Calculated properties

HSE06+D3 gives Rb2GeS3 (C2/m) a calculated Eg of 3.42 eV.
r²SCAN gives Bi5S7 (C2/m) a net magnetization of 0.00 μB/atom.
r²SCAN gives Hf16Ti16C32O (Cm) (no spin) a mean atomic volume of 11.3 Å³/atom.
HSE06 gives CaGeSe2 (Pm) a calculated Eg of 1.14 eV.
HSE06 predicts that Cu2BeGeTe4 (I-42m) has a net magnetization of 0.00 μB/atom.
r²SCAN gives ZrPtAl (P-62m) a mean atomic volume of 17.7 Å³/atom.
As measured, W (Im-3m) has a mean surface energy of 2.8 J/m² (crystal-vapor). r²SCAN gives the (110) surface of W (Pm-3n) an E_surf of 3.79 J m⁻².
r²SCAN gives a (118)-oriented surface of Pd7SnSb2 (I4/mmm) an adsorption energy E_ads of O at the r2SCAN level of 1.243 eV, an E_ads of OOH (r2SCAN) of 3.68 eV and a r²SCAN adsorption energy difference ΔE_O − ΔE_OOH of -2.43 eV.
HSE06 gives BaNb4O11 (P6322) a net magnetization of 0.00 μB/atom.
r²SCAN gives a (100)-oriented surface of RuSeS (P213) a VBM depth below vacuum of 5.16 eV.
r²SCAN predicts that Ag3SbS4 (Pmn21) has a net magnetization of 0.00 μB/atom.
r²SCAN predicts that a (201)-oriented surface of Sc3InS (Pnma) (remark: on the In side of (201), with the saddle 0.79 eV below the gas) has a r2SCAN E_act for surface dissociation of NH3 (gas-phase initial state) of 0.00 eV.